First-principles data

Q: What does PBEsol + Boltzmann transport with a constant mean free path give for Pt5CdAs (No. 123) (r2SCAN-optimized geometry) (remark: the same calculation in r2SCAN missed its lab check)?
A: The ordinary weak-field Hall coefficient at 295 K (negative if electron-like) (field along a) is 6.65 ×10⁻¹⁰ m³/C, the ordinary weak-field Hall coefficient at 295 K (negative if electron-like) (field along c) is 3.03 ×10⁻¹⁰ m³/C and the ordinary weak-field Hall coefficient at 295 K (negative if electron-like) (averaged over directions) is 5.44 ×10⁻¹⁰ m³/C.

Q: What does r²SCAN with spin–orbit coupling + Boltzmann transport with a constant mean free path give for Ba2Cu3P4 (Ibam) (r2SCAN structure, axes c < a < b) (remark: the same calculation in r2SCAN missed its lab check)?
A: The ordinary weak-field Hall coefficient at 295 K (negative if electron-like) (field along a) is 8.99 ×10⁻¹⁰ m³/C, the ordinary weak-field Hall coefficient at 295 K (negative if electron-like) (field along b) is 9.32 ×10⁻¹⁰ m³/C, the ordinary weak-field Hall coefficient at 295 K (negative if electron-like) (field along c) is 11.1 ×10⁻¹⁰ m³/C and the ordinary weak-field Hall coefficient at 295 K (negative if electron-like) (averaged over directions) is 9.80 ×10⁻¹⁰ m³/C.

Q: What does HSE06 + Boltzmann transport with a constant relaxation time give for TaNi2Te3 (P21/m) (r2SCAN structure, axes b < a < c) (remark: the same calculation in r2SCAN missed its lab check on Hall coefficients for a constant mean free path; without dispersion, so weakly bound layers or chains may lie too far apart; the mean Hall coefficient's sign depends on the scattering that is assumed; so anisotropic that a polycrystal's value can lie far from the mean; numerically unsure, as it hardly conducts in one direction)?
A: The ordinary weak-field Hall coefficient at 295 K (negative if electron-like) (averaged over directions) is 5.49 ×10⁻¹⁰ m³/C.

Q: What does r²SCAN with spin–orbit coupling + Boltzmann transport with a constant relaxation time give for NiAs-type NbS (P63/mmc) (r2SCAN structure) (remark: the same calculation in r2SCAN missed its lab check on Hall coefficients for a constant mean free path; the lattice has imaginary phonons at 295 K in one or more functionals)?
A: The ordinary weak-field Hall coefficient at 295 K (negative if electron-like) (field along a) is -2.67 ×10⁻¹⁰ m³/C, the ordinary weak-field Hall coefficient at 295 K (negative if electron-like) (field along c) is -1.42 ×10⁻¹⁰ m³/C and the ordinary weak-field Hall coefficient at 295 K (negative if electron-like) (averaged over directions) is -2.25 ×10⁻¹⁰ m³/C.

Q: What does PBEsol + Boltzmann transport with a constant relaxation time give for B20 RhGe (P213) (r2SCAN structure) (remark: the same calculation in r2SCAN missed its lab check on Hall coefficients for a constant mean free path; the mean Hall coefficient's sign depends on the scattering that is assumed)?
A: The ordinary weak-field Hall coefficient at 295 K (negative if electron-like) is 15.2 ×10⁻¹⁰ m³/C.

Q: What does PBEsol + Boltzmann transport with a constant relaxation time give for NaTl-type LiIn (r2SCAN-optimized geometry) (remark: the same calculation in r2SCAN missed its lab check on Hall coefficients for a constant mean free path; the lattice has imaginary phonons at 295 K in one or more functionals; the mean Hall coefficient's sign depends on the scattering that is assumed)?
A: The ordinary weak-field Hall coefficient at 295 K (negative if electron-like) is 18.8 ×10⁻¹⁰ m³/C.

Task: estimate the r²SCAN + Boltzmann transport with a constant mean free path result for Ti3Pd5 (No. 123) (r2SCAN-optimized geometry) (remark: this method missed its lab check; the lattice has imaginary phonons at 295 K in one or more functionals; the mean Hall coefficient's sign depends on the scattering that is assumed; the bands' parts of the mean Hall coefficient nearly cancel, so unequal scattering could change even its sign; so anisotropic that a polycrystal's value can lie far from the mean).
Answer: ordinary weak-field Hall coefficient at 295 K (negative if electron-like) (field along a) 0.219 ×10⁻¹⁰ m³/C, ordinary weak-field Hall coefficient at 295 K (negative if electron-like) (field along c) 1.10 ×10⁻¹⁰ m³/C and ordinary weak-field Hall coefficient at 295 K (negative if electron-like) (averaged over directions) 0.512 ×10⁻¹⁰ m³/C

Q: What does r²SCAN + Boltzmann transport with a constant mean free path give for CaNiGe (No. 129) (r2SCAN-optimized geometry) (remark: this method missed its lab check; so anisotropic that a polycrystal's value can lie far from the mean)?
A: The ordinary weak-field Hall coefficient at 295 K (negative if electron-like) (field along a) is 1.44 ×10⁻¹⁰ m³/C, the ordinary weak-field Hall coefficient at 295 K (negative if electron-like) (field along c) is 1.49 ×10⁻¹⁰ m³/C and the ordinary weak-field Hall coefficient at 295 K (negative if electron-like) (averaged over directions) is 1.46 ×10⁻¹⁰ m³/C.

Task: estimate the PBEsol + Boltzmann transport with electron-phonon scattering result for LuPb3 (No. 221) (remark: the same calculation in r2SCAN missed its lab check on Hall coefficients for a constant mean free path).
Answer: ordinary weak-field Hall coefficient at 295 K (negative if electron-like) 1.11 ×10⁻¹⁰ m³/C and phonon-limited Hall mobility at 295 K 4.3 cm²/(V s)

Q: What does r²SCAN + Boltzmann transport with a constant mean free path give for Ti2Sn3 (No. 64) (geometry optimized at the r²SCAN level, axis convention a < c < b) (remark: this method missed its lab check; the mean Hall coefficient's sign depends on the scattering that is assumed; the bands' parts of the mean Hall coefficient nearly cancel, so unequal scattering could change even its sign; so anisotropic that a polycrystal's value can lie far from the mean)?
A: The ordinary weak-field Hall coefficient at 295 K (negative if electron-like) (field along a) is 10.3 ×10⁻¹⁰ m³/C, the ordinary weak-field Hall coefficient at 295 K (negative if electron-like) (field along b) is 4.96 ×10⁻¹⁰ m³/C, the ordinary weak-field Hall coefficient at 295 K (negative if electron-like) (field along c) is -3.68 ×10⁻¹⁰ m³/C and the ordinary weak-field Hall coefficient at 295 K (negative if electron-like) (averaged over directions) is 3.86 ×10⁻¹⁰ m³/C.

Q: What does HSE06 + Boltzmann transport with a constant mean free path give for Ni3ZnB2 (No. 12) (crystal structure from r²SCAN, cell edges b, c, a in order of increasing length) (remark: the same calculation in r2SCAN missed its lab check)?
A: The ordinary weak-field Hall coefficient at 295 K (negative if electron-like) (averaged over directions) is 0.266 ×10⁻¹⁰ m³/C.

Q: What does LAK + Boltzmann transport with a constant relaxation time give for Nb3Au2 (No. 139) (r2SCAN-optimized geometry) (remark: the same calculation in r2SCAN missed its lab check on Hall coefficients for a constant mean free path)?
A: The ordinary weak-field Hall coefficient at 295 K (negative if electron-like) (field along a) is 2.05 ×10⁻¹⁰ m³/C, the ordinary weak-field Hall coefficient at 295 K (negative if electron-like) (field along c) is 1.76 ×10⁻¹⁰ m³/C and the ordinary weak-field Hall coefficient at 295 K (negative if electron-like) (averaged over directions) is 1.95 ×10⁻¹⁰ m³/C.

Q: What does r²SCAN + Boltzmann transport with a constant relaxation time give for LaZnGa (No. 194) (r2SCAN-optimized geometry) (remark: this method missed its lab check on Hall coefficients for a constant mean free path; the mean Hall coefficient's sign depends on the scattering that is assumed)?
A: The ordinary weak-field Hall coefficient at 295 K (negative if electron-like) (field along a) is 1.63 ×10⁻¹⁰ m³/C, the ordinary weak-field Hall coefficient at 295 K (negative if electron-like) (field along c) is 9.82 ×10⁻¹⁰ m³/C and the ordinary weak-field Hall coefficient at 295 K (negative if electron-like) (averaged over directions) is 4.36 ×10⁻¹⁰ m³/C.

Q: What does PBEsol + Boltzmann transport with electron-phonon scattering give for NaCl-type lutetium monosulfide (remark: the same calculation in r2SCAN missed its lab check on Hall coefficients for a constant mean free path)?
A: The ordinary weak-field Hall coefficient at 295 K (negative if electron-like) is -1.98 ×10⁻¹⁰ m³/C and the phonon-limited Hall mobility at 295 K is 10 cm²/(V s).

Task: estimate the r²SCAN with spin–orbit coupling + Boltzmann transport with a constant relaxation time result for LaNi2Sn2 (No. 139) (r2SCAN-optimized geometry) (remark: the same calculation in r2SCAN missed its lab check on Hall coefficients for a constant mean free path).
Answer: ordinary weak-field Hall coefficient at 295 K (negative if electron-like) (field along a) 2.69 ×10⁻¹⁰ m³/C, ordinary weak-field Hall coefficient at 295 K (negative if electron-like) (field along c) -0.961 ×10⁻¹⁰ m³/C and ordinary weak-field Hall coefficient at 295 K (negative if electron-like) (averaged over directions) 1.47 ×10⁻¹⁰ m³/C

Q: What does HSE06 + Boltzmann transport with a constant mean free path give for Mg2Hg (No. 62) (DFT-r2SCAN optimised structure, b0 < a0 < c0) (remark: the same calculation in r2SCAN missed its lab check; the mean Hall coefficient's sign depends on the scattering that is assumed)?
A: The ordinary weak-field Hall coefficient at 295 K (negative if electron-like) (field along a) is 0.624 ×10⁻¹⁰ m³/C, the ordinary weak-field Hall coefficient at 295 K (negative if electron-like) (field along b) is -2.66 ×10⁻¹⁰ m³/C, the ordinary weak-field Hall coefficient at 295 K (negative if electron-like) (field along c) is 0.541 ×10⁻¹⁰ m³/C and the ordinary weak-field Hall coefficient at 295 K (negative if electron-like) (averaged over directions) is -0.498 ×10⁻¹⁰ m³/C.

Task: estimate the HSE06 + Boltzmann transport with a constant relaxation time result for MgOs3B4 (No. 63) (geometry optimized at the r²SCAN level, axis convention a < c < b) (remark: the same calculation in r2SCAN missed its lab check on Hall coefficients for a constant mean free path; so anisotropic that a polycrystal's value can lie far from the mean).
Answer: ordinary weak-field Hall coefficient at 295 K (negative if electron-like) (field along a) -2.25 ×10⁻¹⁰ m³/C, ordinary weak-field Hall coefficient at 295 K (negative if electron-like) (field along b) 1.75 ×10⁻¹⁰ m³/C, ordinary weak-field Hall coefficient at 295 K (negative if electron-like) (field along c) -2.88 ×10⁻¹⁰ m³/C and ordinary weak-field Hall coefficient at 295 K (negative if electron-like) (averaged over directions) -1.13 ×10⁻¹⁰ m³/C

Task: estimate the PBEsol + Boltzmann transport with a constant mean free path result for La3Tl5 (No. 63) (DFT-r2SCAN optimised structure, b0 < a0 < c0) (remark: the same calculation in r2SCAN missed its lab check).
Answer: ordinary weak-field Hall coefficient at 295 K (negative if electron-like) (field along a) -4.26 ×10⁻¹⁰ m³/C, ordinary weak-field Hall coefficient at 295 K (negative if electron-like) (field along b) -1.55 ×10⁻¹⁰ m³/C, ordinary weak-field Hall coefficient at 295 K (negative if electron-like) (field along c) 0.403 ×10⁻¹⁰ m³/C and ordinary weak-field Hall coefficient at 295 K (negative if electron-like) (averaged over directions) -1.80 ×10⁻¹⁰ m³/C

Task: estimate the r²SCAN + Boltzmann transport with a constant mean free path result for CrB-type HfAl (No. 63) (geometry optimized at the r²SCAN level, axis convention a < c < b) (remark: this method missed its lab check; so anisotropic that a polycrystal's value can lie far from the mean).
Answer: ordinary weak-field Hall coefficient at 295 K (negative if electron-like) (field along a) 12.3 ×10⁻¹⁰ m³/C, ordinary weak-field Hall coefficient at 295 K (negative if electron-like) (field along b) 1.22 ×10⁻¹⁰ m³/C, ordinary weak-field Hall coefficient at 295 K (negative if electron-like) (field along c) 2.04 ×10⁻¹⁰ m³/C and ordinary weak-field Hall coefficient at 295 K (negative if electron-like) (averaged over directions) 5.18 ×10⁻¹⁰ m³/C

Q: What does r²SCAN with spin–orbit coupling + Boltzmann transport with a constant relaxation time give for ZrBe2 (No. 191) (r2SCAN-optimized geometry) (remark: the same calculation in r2SCAN missed its lab check on Hall coefficients for a constant mean free path; the lattice has imaginary phonons at 295 K in one or more functionals)?
A: The ordinary weak-field Hall coefficient at 295 K (negative if electron-like) (field along a) is 0.610 ×10⁻¹⁰ m³/C, the ordinary weak-field Hall coefficient at 295 K (negative if electron-like) (field along c) is 4.05 ×10⁻¹⁰ m³/C and the ordinary weak-field Hall coefficient at 295 K (negative if electron-like) (averaged over directions) is 1.76 ×10⁻¹⁰ m³/C.

Q: What does LAK + Boltzmann transport with a constant mean free path give for La2Pd2Pb (No. 127) (r2SCAN-optimized geometry) (remark: the same calculation in r2SCAN missed its lab check; the mean Hall coefficient's sign depends on the scattering that is assumed)?
A: The ordinary weak-field Hall coefficient at 295 K (negative if electron-like) (field along a) is 0.861 ×10⁻¹⁰ m³/C, the ordinary weak-field Hall coefficient at 295 K (negative if electron-like) (field along c) is -1.73 ×10⁻¹⁰ m³/C and the ordinary weak-field Hall coefficient at 295 K (negative if electron-like) (averaged over directions) is -0.003 ×10⁻¹⁰ m³/C.

Task: estimate the PBEsol + Boltzmann transport with a constant mean free path result for SrPdGe3 (No. 107) (r2SCAN-optimized geometry) (remark: the same calculation in r2SCAN missed its lab check; a component's sign depends on the scattering that is assumed).
Answer: ordinary weak-field Hall coefficient at 295 K (negative if electron-like) (field along a) -1.06 ×10⁻¹⁰ m³/C, ordinary weak-field Hall coefficient at 295 K (negative if electron-like) (field along c) 2.81 ×10⁻¹⁰ m³/C and ordinary weak-field Hall coefficient at 295 K (negative if electron-like) (averaged over directions) 0.228 ×10⁻¹⁰ m³/C

Q: What does r²SCAN + Boltzmann transport with a constant relaxation time give for BaIrGe3 (No. 107) (r2SCAN-optimized geometry) (remark: this method missed its lab check on Hall coefficients for a constant mean free path; the mean Hall coefficient's sign depends on the scattering that is assumed)?
A: The ordinary weak-field Hall coefficient at 295 K (negative if electron-like) (field along a) is 2.19 ×10⁻¹⁰ m³/C, the ordinary weak-field Hall coefficient at 295 K (negative if electron-like) (field along c) is 6.08 ×10⁻¹⁰ m³/C and the ordinary weak-field Hall coefficient at 295 K (negative if electron-like) (averaged over directions) is 3.49 ×10⁻¹⁰ m³/C.

Q: What does r²SCAN + Boltzmann transport with a constant relaxation time give for AgSbTe2 (R-3m) (r2SCAN structure) (remark: this method missed its lab check on Hall coefficients for a constant mean free path; without dispersion, so weakly bound layers or chains may lie too far apart; the lattice has imaginary phonons at 295 K in one or more functionals; the mean Hall coefficient's sign depends on the scattering that is assumed)?
A: The ordinary weak-field Hall coefficient at 295 K (negative if electron-like) (field along a) is -20.5 ×10⁻¹⁰ m³/C, the ordinary weak-field Hall coefficient at 295 K (negative if electron-like) (field along c) is -12.5 ×10⁻¹⁰ m³/C and the ordinary weak-field Hall coefficient at 295 K (negative if electron-like) (averaged over directions) is -17.8 ×10⁻¹⁰ m³/C.